- rhombohedral Zr₄Ti₂NbN₇ (No. 166): r2SCAN-L formation energy -1.7 eV/atom
- orthorhombic TiTaNi₂Si₂ (No. 38): PET-OMat-S (machine-learned potential) formation energy -0.4 eV/atom
- rhombohedral V₂Ta₃Nb₂C₇ (No. 160): PET-OMAD-S (machine-learned potential) formation energy -0.6 eV/atom
- Ba6Zn6Ge3Sn2Si (P-62m): r2SCAN meta-GGA formation energy -0.6 eV/atom
- rhombohedral BaIr (No. 166): DFT-LDA (remark: doubtful: it includes the strain energy of another functional's geometry) formation energy -0.1 eV/atom
- monoclinic FeTaO₄ (No. 12): LAK (remark: doubtful: it includes the strain energy of another functional's geometry) formation energy -2.7 eV/atom
- orthorhombic Ta₅Nb₆Pd (No. 71): GGA-PBEsol formation energy -0.1 eV/atom
- V4Al5 (I4/mmm): DFT-LDA (remark: doubtful: it includes the strain energy of another functional's geometry) formation energy -0.2 eV/atom
- orthorhombic Au₂AgIn₂ (No. 59): r2SCAN meta-GGA formation energy -0.2 eV/atom
- monoclinic MnTa₂S₆ (No. 12): DFT-LDA (remark: doubtful: it includes the strain energy of another functional's geometry) formation energy -1.0 eV/atom
- tetragonal UNCl (No. 129): r2SCAN meta-GGA (remark: doubtful: it includes the strain energy of another functional's geometry) formation energy -2.0 eV/atom
- CdHg5S2Se2Te2 (C2): PET-OMat-S (machine-learned potential) formation energy -0.2 eV/atom
- hexagonal Ti₄C₃As (No. 194): DFT-LDA (remark: doubtful: it includes the strain energy of another functional's geometry) formation energy -1.0 eV/atom
- rhombohedral YAlCO (No. 166): DFT-LDA (remark: doubtful: it includes the strain energy of another functional's geometry) formation energy -1.8 eV/atom
- La3Pd6Zn2Al (P-3m1): GGA-PBEsol formation energy -0.7 eV/atom
- Sc4Ni6SiGe (P-3m1): PET-OMat-S (machine-learned potential) formation energy -0.7 eV/atom
- trigonal Ir₂CoAl (No. 156): DFT-LDA (remark: doubtful: it includes the strain energy of another functional's geometry) formation energy -0.2 eV/atom
- Nb2W4PtAl (Pm): GGA-PBEsol formation energy -0.1 eV/atom
- Nb3Pd2 (I4/mmm): r2SCAN meta-GGA formation energy -0.3 eV/atom
- tetragonal ZrScCo₄Al₂ (No. 123): HSE06 hybrid DFT (remark: doubtful) formation energy -0.5 eV/atom
- MoOBrCl3 (P1): r2SCAN+rVV10 formation energy -1.3 eV/atom
- monoclinic Cu₃AgSb₄S₈ (No. 6): r2SCAN meta-GGA formation energy -0.3 eV/atom
- tetragonal Sn₂TiO₄ (No. 135): GGA-PBEsol formation energy -2.1 eV/atom
- cubic Sr₄As₂Te (No. 227): GGA-PBEsol formation energy -1.2 eV/atom
- orthorhombic Ta₂InSe₂S₂ (No. 44): PET-OMAD-S (machine-learned potential) formation energy -0.9 eV/atom
- monoclinic In₃Al₂P₄As (No. 5): HSE06 hybrid DFT (remark: doubtful: it includes the strain energy of another functional's geometry) formation energy -0.5 eV/atom
- Sc5C (R-3m): HSE06 hybrid DFT (remark: doubtful: it includes the strain energy of another functional's geometry) formation energy -0.3 eV/atom
- orthorhombic UFe₂CSi (No. 63): MACE-MPA-0 (machine-learned potential) formation energy -0.4 eV/atom
- orthorhombic CrIn₂Se₄ (No. 74): r2SCAN meta-GGA formation energy -0.7 eV/atom
- monoclinic ScGeSbTe₄ (No. 8): HSE06 hybrid DFT formation energy -0.5 eV/atom
- tetragonal BaSrTi₂Sn₄O₁₂ (No. 107): MACE-MPA-0 (machine-learned potential) (remark: doubtful: it relaxed to a cell whose proportions differ from the given one's by over 8%) formation energy -2.4 eV/atom
- rhombohedral Ca₂Pd₃Ag (No. 166): BLYP (remark: doubtful: it includes the strain energy of another functional's geometry) formation energy -0.7 eV/atom